Computed values

MACE-MPA-0 (machine-learned potential) run on Mn2Cr6Co (Immm) finished: Debye temperature ΘD from the average sound velocity = 502.4 K
r²SCAN run on TaNiSi (Pnma) finished: Debye temperature ΘD from the average sound velocity = 436.1 K
r²SCAN run on tetragonal LaScV₂O₈ (I-4m2) finished: Debye temperature ΘD from the average sound velocity = 454.9 K
PBEsol run on monoclinic NbW₂Mo₈ (C2/m) finished: Debye temperature ΘD from the average sound velocity = 441.7 K